At the DD-PBE0 on HSE06 geometries level, C on Si's site next to Sc on Si's site in 4H-SiC (space group P63mc) (4H polytype, charge 0, spin 1/2, on the hexagonal site of Si and the quasi-cubic site of Si, about Cs symmetry, nucleus: C with 1 C at 1.41 Å, 2 Si at 1.91 Å and 1 Sc at 2.23 Å, 3.31 Å from the atom with the most spin) shows an A_iso(¹³C) of 6.66 MHz, an anisotropic ¹³C HFC A_aniso (A∥ = A_iso + 2A_aniso) of 5.89 MHz and a net unpaired spin inside the atomic Voronoi polyhedron of 0.054 electrons.

At the r2SCAN on HSE06 geometries level, a germanium–carbon defect pair (Ge_C–C_i) in cubic C (space group No. 227) (charge -1, spin 1/2, about Cs symmetry, nucleus: C with 4 C at 1.38 to 1.55 Å, 1.38 Å from the atom with the most spin) (remark: in a test radical the isotropic part was over 25% off the all-electron value) shows an A_iso(¹³C) of -24.1 MHz and an anisotropic ¹³C HFC A_aniso (A∥ = A_iso + 2A_aniso) of -1.60 MHz.